Relaxed structures from a DFT study of interstitial O near the interface of amorphous La2O3 on amorphous SiO2

They can include metastable forms and reference structures, such as a clean host or a free molecule. Learned potentials proposed many of the starting structures, and made any amorphous part.

A periodic cell (La36O125Si35), relaxed in r2SCAN:
196
Lattice="11 0 0 0 11 0 0 0 26.0342" pbc="T T T"
Si 1.356 3.89 0.063
La 4.895 10.437 0.071
O 5.721 8.082 0.271
O 0.934 8.192 0.337
La 1.333 0.86 0.465
O 7.405 10.825 0.576
O 9.967 0.437 0.804
La 8.709 2.982 0.77
O 2.727 3.346 0.821
O 0.111 3.296 0.911
La 10.318 6.434 0.891
O 3.005 10.43 1.086
La 2.806 7.028 1.374
O 6.091 3.262 1.53
O 8.773 4.975 2.177
O 5.374 10.557 2.436
La 7.248 8.979 2.465
O 0.901 6.09 2.575
O 9.515 8.293 2.562
O 8.586 2.035 2.846
La 6.45 5.317 2.777
O 1.293 0.935 2.913
O 4.094 5.724 2.916
La 10.051 0.038 3.275
La 2.699 3.823 3.308
La 6.334 1.538 3.421
O 2.713 8.283 3.381
La 3.116 10.603 3.482
O 6.389 7.49 4.026
O 4.044 2.209 4.101
La 9.617 3.903 4.214
La 0.199 7.568 4.201
O 7.915 10.268 4.36
O 6.939 4.039 4.536
O 0.983 3.655 4.866
O 0.358 9.848 4.875
O 10.111 1.644 5.022
La 4.013 7.144 4.953
O 3.57 4.921 5.588
O 9.997 5.8 5.611
O 6.297 1.412 5.763
La 1.234 1.497 5.775
O 3.015 10.68 5.965
O 1.812 7.344 6.079
La 7.402 8.543 6.072
La 5.303 3.468 6.176
La 8.454 0.997 6.453
La 1.447 5.111 6.76
O 5.248 8.173 6.868
La 1.303 9.423 7.047
O 8.734 3.121 7.525
O 7.363 10.302 7.642
O 10.591 0.155 7.684
O 1.503 2.77 7.714
La 8.809 5.622 7.746
La 4.845 10.567 7.685
O 8.893 7.941 7.77
O 6.271 4.969 8.047
O 4.994 2.027 8.296
O 10.914 5.25 8.592
O 2.769 9.984 8.653
O 2.911 5.383 8.848
La 4.832 6.788 9.027
La 10.563 2.818 9.157
La 7.012 2.974 9.214
La 9.299 9.829 9.152
La 3.139 2.903 9.422
O 5.147 9.168 9.819
O 8.877 1.341 9.98
O 8.583 4.516 10.121
La 1.181 6.04 10.45
O 0.14 8.63 10.531
O 1.111 3.672 10.718
La 2.777 9.801 10.873
O 2.641 1.202 10.981
O 6.151 6.592 11.096
O 3.201 7.265 11.11
O 8.462 9.829 11.403
O 6.549 2.427 11.524
O 4.179 3.825 11.518
La 6.331 8.86 11.69
La 8.055 5.354 12.11
La 8.551 1.175 12.185
Si 5.411 3.188 12.376
La 10.241 8.775 12.641
O 4.678 10.405 12.611
La 1.993 2.588 12.673
O 10.634 6.277 12.653
La 4.252 6.092 12.77
O 0.026 1.359 13.044
O 1.541 9.678 13.076
O 8.889 3.372 13.242
O 6.029 4.438 13.183
O 1.937 5.101 13.169
O 4.668 2.052 13.315
O 8.173 7.61 13.357
Si 4.73 0.503 13.743
Si 0.57 5.656 13.826
O 5.671 7.669 13.899
O 9.364 10.733 14.021
O 3.189 0.351 14.532
Si 10.534 0.745 14.472
Si 1.93 10.142 14.539
Si 7.122 7.73 14.595
O 6.032 0.346 14.698
Si 9.488 3.498 14.728
O 10.78 4.512 14.688
O 0.974 6.88 14.89
O 2.629 1.684 14.96
O 9.975 2.051 15.316
O 2.608 8.908 15.344
O 0.687 10.864 15.274
O 3.539 6.34 15.414
O 7.322 9.134 15.4
O 8.305 4.094 15.689
O 7.441 6.578 15.7
Si 2.265 7.369 15.73
Si 6.687 10.5 15.934
O 5.663 4.753 16.19
Si 7.262 5.129 16.367
Si 4.251 5.408 16.602
O 7.801 0.377 16.713
O 5.444 10.21 16.929
O 3.122 4.313 16.977
O 2.101 7.357 17.341
O 0.976 2.867 17.736
O 4.49 6.421 17.847
Si 8.285 1.142 18.047
O 7.619 5.158 17.963
O 9.894 1.318 18.127
O 7.57 2.588 18.179
Si 2.389 3.509 18.174
Si 3.334 7.423 18.411
Si 5.19 9.865 18.479
O 3.424 2.359 18.632
O 3.911 8.902 18.578
Si 10.762 2.534 18.76
O 9.769 3.815 18.919
Si 8.148 3.935 18.885
O 6.534 9.149 19.08
O 4.852 0.221 19.294
O 7.857 0.353 19.38
O 1.966 4.498 19.403
Si 3.773 1.3 19.798
O 2.836 6.914 19.832
Si 7.611 9.914 20.03
O 0.371 2.156 20.223
O 9.055 9.204 20.25
O 2.437 0.523 20.275
O 7.615 4.056 20.406
Si 2.503 5.508 20.541
O 4.401 2.164 21.021
Si 1.109 0.996 21.091
O 3.858 4.825 21.094
O 0.332 8.19 21.217
O 0.056 10.787 21.189
Si 10.264 9.396 21.338
O 6.839 10.128 21.425
O 1.486 5.91 21.748
Si 4.398 3.533 21.878
Si 7.454 3.808 21.989
Si 1.339 7.463 22.263
O 2.867 8.069 22.251
O 5.88 3.857 22.391
O 1.643 1.538 22.522
O 8.013 2.35 22.466
O 8.158 4.995 22.809
O 9.546 9.392 22.775
Si 6.3 10.085 22.913
O 4.747 9.679 23.102
O 3.492 3.336 23.209
Si 3.872 8.352 23.466
O 6.368 0.551 23.593
Si 2.454 2.18 23.775
O 4.917 7.18 23.826
O 0.823 7.754 23.765
O 7.166 9.027 23.773
Si 7.564 1.642 23.87
O 8.985 7.117 24.039
Si 8.749 8.694 23.966
Si 8.314 5.652 24.279
O 8.802 0.829 24.547
O 1.347 2.963 24.687
O 0.964 10.333 24.735
O 3.372 1.317 24.789
O 3.041 8.652 24.839
O 7.01 2.711 24.912
O 6.868 5.92 25.005
Si 1.333 8.818 24.952
O 9.231 4.869 25.301
Si 5.533 6.812 25.311
O 9.187 9.299 25.397
La 4.874 3.486 25.695
O 1.37 5.465 25.906
Si 8.838 10.83 25.876
O 4.545 5.763 26.031

A periodic cell (La36O125Si35, charge -1, net moment 1 μB), relaxed in r2SCAN:
196
Lattice="11 0 0 0 11 0 0 0 26.0342" pbc="T T T"
O 4.592 5.747 0.011
Si 1.376 3.906 0.057
La 4.907 10.431 0.124
O 5.739 8.076 0.287
O 0.977 8.201 0.37
La 1.344 0.887 0.478
O 7.42 10.829 0.613
O 9.985 0.438 0.818
La 8.736 2.995 0.786
O 2.736 3.349 0.822
O 0.13 3.312 0.9
La 10.339 6.434 0.905
O 3.011 10.48 1.115
La 2.837 6.998 1.401
O 6.107 3.233 1.52
O 8.79 4.96 2.19
O 9.515 8.232 2.531
La 7.258 8.949 2.475
O 5.376 10.526 2.456
O 0.933 6.083 2.578
O 8.607 2.035 2.846
La 6.449 5.302 2.756
O 1.297 0.966 2.917
O 4.093 5.665 2.925
La 10.06 0.038 3.297
La 2.667 3.761 3.341
La 6.354 1.513 3.416
O 2.805 8.278 3.378
La 3.093 10.615 3.53
O 6.395 7.454 4.015
O 4.066 2.157 4.072
La 0.175 7.529 4.197
La 9.561 3.866 4.28
O 7.933 10.222 4.355
O 6.933 4.045 4.518
O 0.408 9.81 4.815
O 0.938 3.613 4.895
La 4.028 7.09 4.956
O 10.063 1.589 5.057
O 3.54 4.851 5.575
O 9.982 5.805 5.603
O 6.369 1.439 5.733
La 1.18 1.458 5.887
O 1.814 7.288 6.01
La 7.417 8.531 6.072
O 2.964 10.72 6.054
La 5.306 3.453 6.169
La 8.452 0.996 6.549
La 1.42 5.087 6.759
O 5.259 8.17 6.853
La 1.288 9.322 7.038
O 8.766 3.168 7.482
O 7.336 10.252 7.636
O 10.681 0.157 7.667
O 8.996 7.969 7.722
O 1.469 2.79 7.767
La 8.799 5.637 7.757
La 4.837 10.492 7.766
O 6.256 4.968 8.007
O 4.99 2.014 8.273
O 10.906 5.272 8.588
O 2.836 9.511 8.604
O 2.887 5.412 8.827
La 4.76 6.842 9.055
La 10.532 2.856 9.237
La 6.993 3.003 9.193
La 9.371 9.805 9.155
La 3.156 2.971 9.405
O 8.777 1.325 9.894
O 5.18 9.188 9.861
O 8.622 4.528 10.082
La 1.143 6.077 10.445
O 0.237 8.64 10.474
O 1.127 3.688 10.723
O 2.63 1.174 10.825
La 2.637 9.736 10.85
O 6.097 6.518 11.068
O 3.151 7.276 11.113
O 8.568 9.711 11.339
O 6.584 2.8 11.514
O 4.084 3.865 11.575
La 6.415 8.834 11.684
La 7.948 5.276 12.096
La 8.382 1.117 12.159
O 6.215 0.084 12.444
Si 5.346 3.28 12.43
La 2.015 2.529 12.615
O 10.694 6.288 12.628
La 10.272 8.767 12.688
La 4.177 6.139 12.822
O 1.438 9.739 12.948
O 10.985 1.461 12.961
O 8.81 3.358 13.249
O 4.664 2.038 13.287
O 5.881 4.516 13.319
O 1.929 5.027 13.274
O 8.179 7.546 13.378
O 3.845 10.429 13.374
Si 5.096 0.463 13.53
Si 0.564 5.665 13.854
O 5.67 7.693 13.864
O 9.367 10.76 13.946
Si 2.22 10.331 14.248
Si 10.546 0.778 14.377
O 2.499 0.927 14.615
Si 7.109 7.736 14.589
Si 9.434 3.509 14.719
O 10.675 4.588 14.71
O 0.982 6.934 14.873
O 5.848 0.437 14.974
O 0.706 10.874 15.117
O 2.627 9.018 15.193
O 9.971 2.066 15.274
O 7.295 9.18 15.324
O 3.523 6.438 15.439
O 8.237 4.098 15.689
O 7.387 6.616 15.745
Si 2.265 7.535 15.674
Si 6.628 10.474 15.998
O 5.609 4.809 16.259
Si 7.22 5.149 16.384
Si 4.204 5.501 16.629
O 7.784 0.319 16.766
O 3.07 4.402 17.013
O 5.495 10.006 17.057
O 2.098 7.571 17.295
O 0.984 2.872 17.741
O 4.424 6.507 17.885
O 7.605 5.152 17.979
Si 8.292 1.125 18.053
O 9.9 1.318 18.106
O 7.571 2.57 18.19
Si 2.39 3.525 18.186
Si 3.258 7.507 18.432
O 3.452 2.369 18.57
Si 5.201 9.833 18.614
Si 10.759 2.531 18.749
O 3.886 8.932 18.796
O 9.769 3.814 18.91
Si 8.145 3.923 18.884
O 4.897 0.264 19.318
O 6.518 9.133 19.29
O 7.902 0.348 19.406
O 1.971 4.421 19.485
Si 3.801 1.348 19.772
O 2.656 6.907 19.782
Si 7.645 9.949 20.121
O 0.348 2.142 20.219
O 2.465 0.576 20.261
O 9.074 9.207 20.322
O 7.629 4.035 20.416
Si 2.475 5.515 20.558
O 4.402 2.257 20.977
Si 1.131 1.011 21.083
O 3.882 4.925 21.104
O 0.115 10.773 21.204
O 0.339 8.175 21.269
Si 10.297 9.403 21.388
O 6.94 10.287 21.527
O 1.483 5.891 21.797
Si 4.403 3.605 21.865
Si 7.459 3.799 21.998
Si 1.353 7.447 22.304
O 2.886 8.041 22.265
O 5.886 3.897 22.396
O 1.654 1.563 22.513
O 7.976 2.325 22.479
O 8.191 4.972 22.817
O 9.592 9.432 22.831
Si 6.319 10.117 22.97
O 4.773 9.668 23.069
O 3.489 3.378 23.185
Si 3.896 8.353 23.472
O 6.34 0.557 23.714
Si 2.466 2.212 23.763
O 4.935 7.181 23.843
O 0.856 7.752 23.807
O 7.185 9.031 23.794
Si 7.56 1.648 23.908
O 9.01 7.125 24.006
Si 8.771 8.703 23.988
Si 8.347 5.658 24.274
O 8.801 0.824 24.57
O 1.358 2.99 24.675
O 3.387 1.353 24.773
O 3.075 8.679 24.846
O 0.984 10.338 24.757
O 7.045 2.755 24.924
O 6.908 5.944 25.002
Si 1.366 8.828 24.985
O 9.266 4.889 25.302
Si 5.562 6.81 25.322
O 9.189 9.291 25.432
La 4.883 3.465 25.704
O 1.401 5.48 25.901
Si 8.847 10.83 25.905

A periodic cell (La36O125Si35, charge -1, net moment 1 μB), relaxed in r2SCAN:
196
Lattice="11 0 0 0 11 0 0 0 26.0342" pbc="T T T"
Si 1.29 3.901 0.047
O 4.388 5.814 0.02
La 4.811 10.46 0.08
O 0.854 8.216 0.329
O 5.621 8.1 0.359
La 1.251 0.867 0.46
O 7.295 10.878 0.587
O 9.851 0.506 0.793
La 8.62 3.003 0.775
O 0.009 3.252 0.796
O 2.618 3.384 0.896
La 10.242 6.464 0.886
O 2.92 10.383 1.111
La 2.709 7.099 1.403
O 5.888 3.32 1.617
O 8.701 5.008 2.175
La 7.186 9.073 2.515
O 5.296 10.617 2.48
O 0.775 6.127 2.609
O 9.492 8.423 2.656
La 6.362 5.402 2.791
O 1.163 0.914 2.871
O 8.467 2.058 2.865
O 4.037 5.847 2.947
La 9.981 0.083 3.265
La 2.707 3.929 3.353
O 2.543 8.307 3.41
La 6.212 1.627 3.461
La 3.032 10.619 3.482
O 6.345 7.557 4.036
O 3.773 2.134 4.225
La 9.553 4.005 4.222
La 0.175 7.633 4.253
O 7.895 10.297 4.432
O 6.835 4.075 4.523
O 0.957 3.749 4.875
O 10.09 1.74 4.989
La 3.978 7.343 5.026
O 0.414 9.99 4.999
O 3.627 5.04 5.597
O 9.822 5.912 5.571
La 1.2 1.581 5.689
O 6.241 1.479 5.779
O 3.337 10.099 5.878
La 7.501 8.456 6.092
O 1.765 7.41 6.204
La 5.322 3.588 6.293
La 8.414 1.037 6.407
La 1.565 5.106 6.835
O 5.387 8.068 6.939
La 1.425 9.558 7.06
O 1.571 2.738 7.635
O 8.774 3.119 7.554
O 7.438 10.291 7.595
La 4.971 10.556 7.623
O 10.614 0.382 7.702
La 8.892 5.631 7.852
O 8.973 7.954 7.852
O 6.378 4.989 8.024
O 5.138 2.04 8.323
O 0.016 5.119 8.632
O 2.789 10.829 8.595
O 3.021 5.269 8.79
La 4.895 6.687 9.028
La 10.596 2.664 9.096
La 9.405 9.906 9.12
La 7.072 3.006 9.302
La 3.132 2.36 9.417
O 4.988 9.182 9.762
O 8.822 1.349 10.05
O 8.627 4.609 10.137
O 0.367 8.968 10.341
La 1.4 5.691 10.479
O 1.278 3.373 10.693
La 2.674 9.738 10.694
O 3.221 7.186 11.029
O 6.184 6.577 11.077
O 2.888 0.994 11.27
O 8.591 9.756 11.33
O 6.65 2.663 11.6
O 4.162 3.78 11.555
La 6.436 8.882 11.569
La 8.087 5.335 12.157
La 8.424 1.077 12.267
Si 5.431 3.285 12.447
O 10.705 6.257 12.58
La 10.377 8.754 12.556
O 6.056 10.981 12.618
La 2.166 2.514 12.772
La 4.305 6.187 12.784
O 0.079 1.464 12.87
O 1.68 9.513 12.97
O 1.986 5.057 13.078
O 5.991 4.586 13.229
O 8.876 3.321 13.251
O 8.238 7.684 13.312
O 4.799 2.167 13.491
Si 5.174 0.599 13.806
Si 0.632 5.63 13.761
O 5.732 7.862 13.801
O 9.749 10.603 13.993
O 3.728 10.877 14.03
Si 10.785 0.787 14.314
Si 2.314 10.12 14.308
Si 7.181 7.863 14.543
O 10.847 4.479 14.606
Si 9.553 3.466 14.701
O 1.062 6.843 14.81
O 1.221 0.196 14.943
O 6.13 0.6 15.118
O 10.102 2.005 15.217
O 2.66 8.88 15.306
O 3.61 6.318 15.406
O 7.409 9.257 15.364
O 2.563 2.173 15.556
O 7.439 6.638 15.598
O 8.412 4.154 15.662
Si 2.323 7.353 15.692
O 5.745 4.764 16.116
Si 6.832 10.554 16.146
Si 7.326 5.188 16.304
Si 4.301 5.307 16.555
O 3.252 4.111 16.782
O 8.014 0.336 16.934
Si 2.521 2.705 17.129
O 5.596 10.048 17.079
O 2.106 7.324 17.282
O 1.033 2.782 17.654
O 7.613 5.247 17.902
O 4.381 6.167 17.916
Si 8.485 1.266 18.217
O 3.446 1.876 18.17
O 7.628 2.662 18.209
O 10.021 1.63 18.421
Si 3.243 7.209 18.45
Si 5.218 9.662 18.593
O 4.004 8.607 18.679
Si 8.204 4.048 18.838
O 9.802 4.098 18.824
Si 0.048 3.029 18.978
O 6.593 9.095 19.257
O 4.741 10.971 19.406
O 7.894 0.438 19.49
O 1.115 4.395 19.49
Si 3.662 1.146 19.603
O 2.498 6.677 19.745
Si 7.637 9.997 20.11
O 2.277 0.531 20.163
O 9.057 9.245 20.306
O 0.351 2.301 20.447
O 7.723 4.184 20.383
Si 1.945 5.309 20.458
O 4.277 2.155 20.717
O 3.314 4.585 20.961
Si 1.057 1.041 21.12
O 0.343 8.29 21.236
O 10.971 10.87 21.301
Si 10.242 9.452 21.398
O 6.873 10.251 21.511
Si 4.21 3.471 21.65
O 1.2 5.898 21.806
Si 7.292 3.906 21.897
O 5.683 4.015 21.982
Si 1.26 7.445 22.269
O 2.832 7.938 22.256
O 7.757 2.439 22.47
O 1.718 1.406 22.571
O 9.493 9.363 22.825
O 7.889 5.051 22.869
Si 6.213 10.136 22.934
O 4.668 9.665 23.033
O 3.619 3.145 23.142
Si 3.818 8.335 23.449
O 6.2 0.591 23.658
Si 2.498 2.126 23.779
O 0.753 7.78 23.772
O 7.071 9.095 23.83
Si 7.385 1.714 23.878
O 4.897 7.217 23.879
Si 8.648 8.723 24.005
O 8.832 7.14 24.134
Si 8.164 5.664 24.332
O 8.645 0.904 24.544
O 1.433 3.025 24.648
O 2.975 8.68 24.813
O 0.893 10.356 24.751
O 3.342 1.303 24.898
O 6.854 2.772 24.949
Si 1.267 8.838 24.941
O 6.763 5.916 25.163
O 9.132 4.868 25.298
Si 5.432 6.842 25.386
O 9.091 9.36 25.425
La 4.737 3.534 25.73
O 1.265 5.483 25.942
Si 8.719 10.894 25.868

A periodic cell (La36O125Si35), relaxed in r2SCAN:
196
Lattice="11 0 0 0 11 0 0 0 26.0342" pbc="T T T"
O 4.509 5.784 0.005
Si 1.341 3.9 0.101
La 4.898 10.449 0.066
O 5.71 8.09 0.288
O 0.892 8.203 0.335
La 1.319 0.853 0.469
O 7.388 10.839 0.571
O 9.944 0.466 0.813
La 8.69 2.99 0.799
O 0.091 3.295 0.933
O 2.711 3.361 0.862
La 10.3 6.446 0.933
O 3.002 10.408 1.077
La 2.779 7.074 1.384
O 6.035 3.286 1.571
O 8.751 4.987 2.201
O 5.368 10.587 2.443
La 7.24 9.023 2.501
O 0.867 6.111 2.62
O 9.532 8.36 2.637
La 6.423 5.36 2.797
O 1.239 0.873 2.891
O 8.538 2.023 2.872
O 4.086 5.804 2.921
La 10.031 0.036 3.277
La 2.719 3.904 3.324
La 6.283 1.591 3.45
O 2.626 8.303 3.395
La 3.122 10.607 3.465
O 6.38 7.521 4.033
O 3.893 2.165 4.169
La 9.614 3.937 4.236
La 0.214 7.597 4.267
O 7.912 10.273 4.407
O 6.867 4.022 4.522
O 0.991 3.682 4.854
O 10.132 1.678 5.004
La 3.999 7.258 4.992
O 0.367 9.915 5.008
O 3.602 4.999 5.571
O 9.966 5.832 5.599
La 1.258 1.526 5.684
O 6.249 1.419 5.783
O 3.228 10.321 5.891
La 7.456 8.473 6.096
La 5.291 3.52 6.233
O 1.812 7.401 6.198
La 8.428 0.994 6.401
La 1.52 5.088 6.802
O 5.314 8.104 6.902
La 1.407 9.543 7.063
O 8.748 3.11 7.495
O 1.556 2.719 7.622
O 7.408 10.275 7.608
La 4.932 10.572 7.628
O 10.612 0.335 7.711
La 8.867 5.613 7.803
O 8.959 7.935 7.812
O 6.323 4.981 7.977
O 5.071 2.03 8.303
O 10.975 5.1 8.606
O 2.757 10.796 8.633
O 2.949 5.244 8.797
La 10.559 2.639 9.028
La 4.819 6.661 8.986
La 9.388 9.864 9.119
La 7.026 3.012 9.232
La 3.084 2.367 9.414
O 4.949 9.14 9.758
O 8.781 1.33 9.966
O 8.578 4.604 10.086
O 0.311 8.95 10.417
La 1.307 5.691 10.461
O 1.169 3.342 10.7
La 2.618 9.713 10.701
O 6.1 6.533 11.038
O 3.126 7.181 11.001
O 2.79 0.991 11.274
O 8.567 9.713 11.321
O 6.587 2.766 11.549
O 4.059 3.791 11.534
La 6.398 8.843 11.519
La 7.978 5.312 12.096
La 8.369 1.11 12.174
O 6.147 0.075 12.352
Si 5.334 3.298 12.411
O 10.652 6.303 12.599
La 10.306 8.791 12.62
La 2.026 2.494 12.722
La 4.205 6.172 12.746
O 1.639 9.526 13.027
O 0.014 1.389 13.056
O 1.901 5.042 13.09
O 8.828 3.351 13.202
O 5.864 4.567 13.262
O 8.177 7.61 13.347
O 4.708 2.097 13.39
Si 5.259 0.568 13.581
O 5.653 7.824 13.744
Si 0.56 5.643 13.771
O 4.008 10.55 13.758
O 9.385 10.689 14.025
Si 2.552 10.018 14.229
Si 10.462 0.797 14.447
Si 7.073 7.801 14.528
O 10.757 4.497 14.617
Si 9.432 3.525 14.674
O 1.982 0.425 14.947
O 6.239 0.609 14.878
O 1.015 6.83 14.851
O 9.855 2.076 15.298
O 2.773 8.792 15.264
O 0.629 0.014 15.382
O 3.564 6.248 15.393
O 7.279 9.187 15.358
O 8.293 4.207 15.619
O 7.247 6.633 15.664
Si 2.31 7.312 15.689
Si 6.756 10.559 15.993
O 5.665 4.668 16.239
Si 7.228 5.176 16.345
Si 4.253 5.336 16.602
O 7.916 0.262 16.876
O 5.463 10.28 16.934
O 3.114 4.24 16.954
O 2.124 7.34 17.298
O 0.979 2.844 17.765
O 4.473 6.354 17.847
O 7.647 5.191 17.933
Si 8.315 1.145 18.155
O 7.614 2.607 18.17
Si 2.388 3.5 18.194
O 9.921 1.312 18.253
Si 3.348 7.406 18.38
O 3.958 8.873 18.526
Si 5.202 9.881 18.465
O 3.419 2.357 18.672
Si 10.777 2.562 18.82
O 9.791 3.852 18.927
Si 8.168 3.971 18.868
O 6.569 9.2 19.054
O 4.822 0.2 19.328
O 1.963 4.533 19.379
O 7.827 0.44 19.521
Si 3.759 1.291 19.835
O 2.841 6.938 19.816
Si 7.601 9.947 20.061
O 2.414 0.529 20.313
O 0.401 2.227 20.288
O 9.056 9.254 20.255
O 7.633 4.092 20.395
Si 2.496 5.535 20.527
Si 1.103 1.029 21.137
O 4.388 2.161 21.054
O 3.831 4.827 21.094
O 0.341 8.249 21.213
O 0.021 10.846 21.238
Si 10.253 9.437 21.354
O 6.79 10.048 21.446
O 1.471 5.946 21.724
Si 4.391 3.546 21.886
Si 7.455 3.844 21.979
Si 1.334 7.495 22.253
O 2.868 8.087 22.259
O 5.878 3.888 22.367
O 8.011 2.391 22.477
O 1.652 1.554 22.566
O 8.146 5.026 22.822
O 9.521 9.386 22.783
Si 6.282 10.092 22.941
O 3.503 3.361 23.232
O 4.728 9.703 23.171
Si 3.859 8.358 23.488
O 6.366 0.579 23.567
Si 2.463 2.209 23.807
O 4.914 7.193 23.836
O 0.806 7.762 23.754
O 7.152 9.058 23.827
Si 7.555 1.671 23.871
Si 8.734 8.708 23.993
O 8.957 7.132 24.087
Si 8.294 5.66 24.304
O 8.79 0.851 24.549
O 1.353 2.991 24.716
O 0.962 10.339 24.73
O 3.38 1.347 24.823
O 6.99 2.72 24.93
O 3.014 8.63 24.858
O 6.841 5.911 25.029
Si 1.309 8.818 24.951
O 9.21 4.875 25.326
Si 5.515 6.822 25.328
O 9.193 9.325 25.412
La 4.855 3.51 25.714
Si 8.823 10.854 25.878
O 1.345 5.478 25.957

A periodic cell (La36O125Si35, charge -2), relaxed in r2SCAN:
196
Lattice="11 0 0 0 11 0 0 0 26.0342" pbc="T T T"
Si 1.366 3.908 0.057
La 4.899 10.446 0.143
O 5.713 8.087 0.268
O 1.029 8.218 0.344
La 1.333 0.89 0.487
O 7.403 10.854 0.621
O 9.976 0.432 0.827
La 8.739 3.013 0.811
O 2.728 3.349 0.817
O 0.127 3.297 0.897
La 10.345 6.467 0.922
O 3.004 10.49 1.124
La 2.845 7 1.417
O 6.096 3.25 1.521
O 8.81 4.973 2.201
O 9.526 8.248 2.521
La 7.259 8.961 2.471
O 5.368 10.529 2.46
O 0.94 6.114 2.575
La 6.469 5.322 2.759
O 1.293 0.96 2.907
O 8.614 2.051 2.855
O 4.104 5.656 2.905
La 10.066 0.038 3.319
La 6.365 1.515 3.434
La 2.681 3.746 3.365
O 2.837 8.289 3.384
La 3.088 10.631 3.551
O 6.403 7.459 3.991
O 4.052 2.096 4.053
La 0.185 7.544 4.224
La 9.559 3.868 4.324
O 7.922 10.236 4.32
O 6.939 4.085 4.514
O 0.413 9.809 4.835
O 0.941 3.611 4.895
La 4.043 7.091 4.964
O 10.068 1.581 5.067
O 3.547 4.835 5.549
O 9.992 5.83 5.594
O 6.44 1.51 5.724
La 1.179 1.443 5.934
O 1.828 7.29 5.999
La 7.439 8.543 6.062
O 2.938 10.725 6.131
La 5.344 3.499 6.2
La 8.491 1.023 6.599
La 1.428 5.091 6.765
O 5.282 8.197 6.793
La 1.313 9.288 7.117
O 8.841 3.208 7.447
O 7.334 10.267 7.586
O 10.727 0.142 7.681
O 9.014 7.996 7.715
O 1.464 2.811 7.774
La 8.804 5.66 7.772
La 4.864 10.473 7.799
O 6.308 4.963 7.957
O 5.013 2.031 8.264
O 10.923 5.294 8.589
O 2.934 9.261 8.635
O 2.889 5.43 8.796
La 4.725 6.962 9.106
La 7.027 3.003 9.181
La 9.326 9.822 9.191
La 10.554 2.887 9.276
La 3.178 3.017 9.387
O 8.766 1.343 9.836
O 5.363 9.202 9.766
O 8.634 4.561 10.061
La 1.149 6.093 10.446
O 0.184 8.672 10.476
O 2.589 1.18 10.747
O 1.172 3.716 10.731
La 2.601 9.753 10.912
O 6.037 6.563 11.128
O 3.135 7.282 11.091
O 8.551 9.772 11.372
O 6.626 2.874 11.472
O 4.112 3.887 11.532
La 6.315 9.007 11.804
La 7.888 5.315 12.074
La 8.38 1.153 12.204
Si 5.363 3.271 12.398
La 2.127 2.509 12.607
O 10.723 6.284 12.618
O 4.321 10.057 12.568
La 10.208 8.761 12.691
O 6.411 0.26 12.759
La 4.202 6.161 12.815
O 0.077 1.571 13.035
O 1.369 9.703 13.063
O 4.665 2.014 13.168
O 8.802 3.427 13.26
O 5.866 4.498 13.324
O 1.939 5.003 13.326
O 8.182 7.51 13.415
Si 4.851 0.342 13.493
Si 0.567 5.661 13.859
O 5.673 7.611 13.969
O 9.499 10.778 13.959
O 3.127 0.483 14.134
Si 10.593 0.863 14.416
Si 2.023 10.336 14.397
Si 7.126 7.715 14.634
Si 9.414 3.559 14.732
O 10.65 4.639 14.752
O 0.965 6.945 14.876
O 5.45 0.134 15.04
O 0.821 0.124 15.22
O 9.937 2.116 15.296
O 2.587 9.035 15.259
O 7.33 9.192 15.298
O 3.493 6.441 15.465
O 8.213 4.103 15.727
Si 2.236 7.527 15.693
O 7.427 6.639 15.834
Si 6.532 10.427 15.961
O 5.594 4.834 16.27
Si 7.207 5.161 16.419
O 7.646 0.473 16.565
Si 4.182 5.505 16.644
O 3.057 4.394 17.042
O 5.688 9.834 17.218
O 2.051 7.551 17.315
O 0.961 2.847 17.731
Si 8.215 1.095 17.927
O 4.394 6.506 17.907
O 9.83 1.297 18.032
O 7.56 5.117 18.022
Si 2.364 3.499 18.195
O 7.51 2.52 18.259
Si 3.216 7.495 18.445
O 3.426 2.337 18.569
Si 10.71 2.482 18.703
Si 5.199 9.759 18.721
O 3.827 8.925 18.816
O 9.733 3.77 18.892
Si 8.109 3.882 18.905
O 7.844 0.128 19.154
O 4.88 0.234 19.332
O 1.942 4.372 19.512
O 6.387 9.029 19.588
Si 3.79 1.326 19.775
O 2.607 6.872 19.781
O 0.292 2.074 20.172
Si 7.626 9.914 20.15
O 2.453 0.564 20.273
O 7.627 4.022 20.445
O 9.05 9.168 20.37
Si 2.46 5.482 20.563
O 4.402 2.245 20.969
Si 1.105 0.993 21.072
O 3.885 4.909 21.082
O 0.117 10.734 21.198
O 0.324 8.136 21.27
Si 10.295 9.372 21.407
O 7.073 10.507 21.551
O 1.494 5.866 21.82
Si 4.393 3.592 21.859
Si 7.445 3.797 22.024
O 2.891 8.046 22.217
Si 1.367 7.434 22.297
O 5.869 3.887 22.411
O 1.608 1.581 22.496
O 7.966 2.326 22.505
O 8.173 4.974 22.837
O 9.632 9.431 22.866
O 4.807 9.685 22.898
Si 6.342 10.182 22.926
O 3.459 3.376 23.162
Si 3.921 8.406 23.395
O 7.186 9.062 23.731
O 6.308 0.577 23.757
Si 2.436 2.215 23.751
O 4.949 7.235 23.802
O 0.892 7.758 23.8
Si 7.545 1.658 23.937
O 8.985 7.137 24.002
Si 8.758 8.716 23.99
Si 8.328 5.672 24.29
O 8.787 0.822 24.577
O 1.34 3.002 24.668
O 0.961 10.355 24.744
O 3.36 1.351 24.752
O 3.108 8.779 24.763
O 7.044 2.776 24.944
O 6.882 5.957 25.002
Si 1.396 8.858 24.959
O 9.25 4.917 25.322
Si 5.533 6.833 25.29
O 9.144 9.29 25.448
La 4.87 3.48 25.718
O 1.382 5.481 25.907
Si 8.831 10.837 25.919
O 4.537 5.769 25.972
